substitutional Al at the Ni site of the Σ5 (310)[001] symmetric tilt grain boundary in CsCl-type NiAl, substituting on the most open Ni site, one antisite atom per 0.78 nm²
functional: DFT (r2SCAN)
remark: not checked against measurements
solute binding energy relative to a substitutional site in bulk NiAl, negative if bound: -0.70 eV